At the r2SCAN-L level, NiRh2W (Amm2) (remark: doubtful: the average over energy may be far from the value at the Fermi level itself, and can even change the other way) shows a density of states within about 0.4 eV of the Fermi level of 0.733 states/eV per atom.
According to rVV10, SnTiZr2S2Se6 (Cm) (2 + 2 superlattice) has a density of states within about 0.4 eV of the Fermi level of 0.240 states/eV per atom.
At the TM level, rock-salt cadmium(II) selenide shows a density of states within about 0.4 eV of the Fermi level of 0.297 states/eV per atom.
At the MVS level, CaF2-type nickel disilicide shows a density of states within about 0.4 eV of the Fermi level of 0.253 states/eV per atom.
At the DFT-r2SCAN level, Ti2PdIrSiGe (Pm) (1 + 1 superlattice) shows a density of states within about 0.4 eV of the Fermi level of 0.614 states/eV per atom.
At the DFT-PBEsol level, Mg2CdTi (P4/mmm) shows a density of states within about 0.4 eV of the Fermi level of 0.903 states/eV per atom and a highest zone-centre vibration of the computed cell of 295.1 cm⁻¹.
According to DFT-HSE06, GaAl2WTiHf (Cm) (1 + 1 superlattice) has a density of states within about 0.4 eV of the Fermi level of 0.447 states/eV per atom.
At the DFT-PBEsol level, TaMoC2 (P-6m2) (4 + 4 superlattice) shows a density of states within about 0.4 eV of the Fermi level of 0.492 states/eV per atom.
According to vdW-DF, Ti4GeC2P (P-6m2) has a density of states within about 0.4 eV of the Fermi level of 0.421 states/eV per atom.
According to DFT (LDA), CaGeN (P4/nmm) has a density of states within about 0.4 eV of the Fermi level of 0.163 states/eV per atom.
According to DFT-r2SCAN, PtTe (P63/mmc) has a density of states within about 0.4 eV of the Fermi level of 0.533 states/eV per atom.
At the r2SCAN-L level, ZnRuY2B (P4/mmm) shows a density of states within about 0.4 eV of the Fermi level of 0.553 states/eV per atom.
According to DFT-r2SCAN, AlZnAuCuSc4 (R3m) (1 + 1 superlattice) has a density of states within about 0.4 eV of the Fermi level of 0.706 states/eV per atom.
At the DFT (LDA) level, AuPtAg4 (P-3m1) (4 + 4 superlattice) shows a density of states within about 0.4 eV of the Fermi level of 0.324 states/eV per atom.
At the optPBE-vdW level, Sc2Ti2GaGe (P4mm) (1 + 1 superlattice) shows a density of states within about 0.4 eV of the Fermi level of 1.011 states/eV per atom, a spin polarisation near the Fermi level of -4.55 % and a largest spin moment on one atom of 0.284 μB.
According to DFT-r2SCAN, Ti3Mn3O (P31m) (1 + 1 superlattice) has a density of states within about 0.4 eV of the Fermi level of 0.646 states/eV per atom, a spin polarisation near the Fermi level of -5.11 % and a largest spin moment on one atom of 3.371 μB.